Task: estimate the DFT (PBEsol) result for Sc3Ir2Sn (P4/mmm).
Answer: density of states within about 0.2 eV of the Fermi level 0.433 states/eV per atom, shear modulus (Hill average) 53.87 GPa, Young's modulus (Hill average) 139.9 GPa, elastic constant C11 237.7 GPa, elastic constant C12 57.74 GPa and elastic constant C13 73.70 GPa

Q: What does DFT (r2SCAN) give for the (110) surface of Sc5CoGa4 (P4/mmm) (9.1 Å film)?
A: The density of states within about 0.2 eV of the Fermi level is 0.526 states/eV per atom, the spin polarisation near the Fermi level is -3.44 % and the largest spin moment on one atom is 1.524 μB.

Q: What does DFT (PBEsol) give for a (11-20)-oriented rhombohedral Ti₂RhC surface (R-3m) (8.9 Å thick layer)?
A: The density of states within about 0.2 eV of the Fermi level is 0.772 states/eV per atom.

Q: What does DFT (PBEsol) give for a (11-20)-oriented rhombohedral In₃Se surface (R-3m) (9.8 Å thick layer)?
A: The density of states within about 0.2 eV of the Fermi level is 0.432 states/eV per atom.

Q: What does DFT (PBEsol) give for a (10-10) thin film of GdPdAl (thickness: approx. 12 Å)?
A: The density of states within about 0.2 eV of the Fermi level is 0.917 states/eV per atom, the spin polarisation near the Fermi level is -12.70 % and the largest spin moment on one atom is 6.997 μB.

Q: What does hybrid DFT (HSE06) give for a (010)-oriented orthorhombic IrCoNiAl₃ surface (Amm2) (8.2 Å thick layer) (remark: doubtful)?
A: The density of states within about 0.2 eV of the Fermi level is 0.226 states/eV per atom and the spin polarisation near the Fermi level is 14.07 %.

Q: What does vdW-DF3-opt1 give for Ti3AuAl2 (P4/mmm)?
A: The density of states within about 0.2 eV of the Fermi level is 0.940 states/eV per atom.

Q: What does OFR2 give for a (10-11)-oriented rhombohedral Pt₂Sn₅ surface (R-3m) (11.7 Å thick layer)?
A: The density of states within about 0.2 eV of the Fermi level is 0.444 states/eV per atom.

Q: What does DFT (PBEsol) give for a (101)-oriented tetragonal Nb₄GaSb₂ surface (I4/mcm) (6.7 Å thick layer)?
A: The density of states within about 0.2 eV of the Fermi level is 0.902 states/eV per atom.

Q: What does DFT (PBEsol) give for the (010) surface of ScMoB2 (Amm2) (9.7 Å film)?
A: The density of states within about 0.2 eV of the Fermi level is 0.662 states/eV per atom.

Task: estimate the hybrid DFT (HSE06) result for the (10-11) surface of Au8AgZn6 (R-3) (11.9 Å film).
Answer: density of states within about 0.2 eV of the Fermi level 0.239 states/eV per atom

Task: estimate the hybrid DFT (HSE06) result for the (110) surface of SrCaAg2 (P4/mmm) (8.0 Å film) (remark: doubtful).
Answer: density of states within about 0.2 eV of the Fermi level 0.695 states/eV per atom

Q: What does HISS give for a (111)-oriented cubic Y₆Al₂C surface (Fm-3m) (11.1 Å thick layer)?
A: The density of states within about 0.2 eV of the Fermi level is 0.505 states/eV per atom.

Task: estimate the optB86b-vdW result for a (010)-oriented orthorhombic Ru₄Ni surface (Immm) (7.4 Å thick layer).
Answer: density of states within about 0.2 eV of the Fermi level 1.407 states/eV per atom

Q: What does SG4 give for rhombohedral Ba₂MgAu₆Si (R-3m) (remark: doubtful)?
A: The density of states within about 0.2 eV of the Fermi level is 0.371 states/eV per atom.

Q: What does DFT (PBEsol) give for a (110)-oriented tetragonal Ca₅Au₄Ge surface (P4/mmm) (7.5 Å thick layer)?
A: The density of states within about 0.2 eV of the Fermi level is 0.517 states/eV per atom.

Task: estimate the DFT (LDA) result for hexagonal MnPtGe (P-6m2).
Answer: density of states within about 0.2 eV of the Fermi level 0.493 states/eV per atom, mean Fermi velocity 4.366 10⁵ m/s, spin polarisation near the Fermi level -23.86 % and largest spin moment on one atom 3.219 μB

Q: What does r2SCAN+rVV10 give for the (001) surface of CaGaAl2 (Pnma) (5.6 Å film) (remark: doubtful)?
A: The density of states within about 0.2 eV of the Fermi level is 0.428 states/eV per atom.

Q: What does SCAN+rVV10 give for the (100) surface of SrAg2Al2 (I4/mmm) (6.5 Å film)?
A: The density of states within about 0.2 eV of the Fermi level is 0.445 states/eV per atom.

Task: estimate the DFT (LDA) result for the (11-20) surface of YNiCuZn (R3m) (4.1 Å film).
Answer: density of states within about 0.2 eV of the Fermi level 0.530 states/eV per atom

Q: What does HSE12s give for the (10-10) surface of CoPtCu4 (P-3m1) (9.0 Å film)?
A: The density of states within about 0.2 eV of the Fermi level is 0.259 states/eV per atom, the spin polarisation near the Fermi level is -3.20 % and the largest spin moment on one atom is 2.375 μB.

Q: What does DFT (PBEsol) give for a (11-20)-oriented trigonal PdAu₃Sn₆ surface (P3m1) (4.5 Å thick layer)?
A: The density of states within about 0.2 eV of the Fermi level is 0.585 states/eV per atom.

Q: What does DFT (LDA) give for a (10-10)-oriented hexagonal UHg₂ surface (P6/mmm) (8.8 Å thick layer)?
A: The density of states within about 0.2 eV of the Fermi level is 2.360 states/eV per atom, the spin polarisation near the Fermi level is 51.92 % and the largest spin moment on one atom is 2.500 μB.

Q: What does DFT (r2SCAN) give for a (010)-oriented orthorhombic Y₂IrNi surface (Amm2) (11.6 Å thick layer)?
A: The density of states within about 0.2 eV of the Fermi level is 0.661 states/eV per atom.

Task: estimate the DFT (LDA) result for Ag2In3Sn2 (C2/m) (remark: doubtful).
Answer: density of states within about 0.2 eV of the Fermi level 0.356 states/eV per atom

Q: What does hybrid DFT (HSE06) give for the (110) surface of IrCu8 (I4/mmm) (10.8 Å film)?
A: The density of states within about 0.2 eV of the Fermi level is 0.213 states/eV per atom.

Task: estimate the hybrid DFT (HSE06) result for the (100) surface of CaPt3P (I4mm) (8.0 Å film).
Answer: density of states within about 0.2 eV of the Fermi level 0.303 states/eV per atom

Q: What does SG4 give for a (001)-oriented orthorhombic LaNiGe₂ surface (Cmcm) (6.3 Å thick layer)?
A: The density of states within about 0.2 eV of the Fermi level is 0.855 states/eV per atom.

Task: estimate the DFT (PBEsol) result for a (11-20)-oriented rhombohedral In₄GaTe₃Se₂ surface (R-3m) (4.2 Å thick layer).
Answer: density of states within about 0.2 eV of the Fermi level 0.135 states/eV per atom

Task: estimate the DFT (PBEsol) result for a (010)-oriented monoclinic La₂CuSi₂ surface (C2/m) (4.2 Å thick layer) (remark: doubtful).
Answer: density of states within about 0.2 eV of the Fermi level 0.725 states/eV per atom

Task: estimate the vdW-DF3-opt1 result for a (11-20)-oriented trigonal PdNiSn₂ surface (P-3m1) (8.0 Å thick layer).
Answer: density of states within about 0.2 eV of the Fermi level 0.649 states/eV per atom

Task: estimate the DFT (PBEsol) result for a (100)-oriented tetragonal CaCoMnGe₂ surface (I-4m2) (7.9 Å thick layer).
Answer: density of states within about 0.2 eV of the Fermi level 0.611 states/eV per atom, spin polarisation near the Fermi level 1.58 % and largest spin moment on one atom 3.059 μB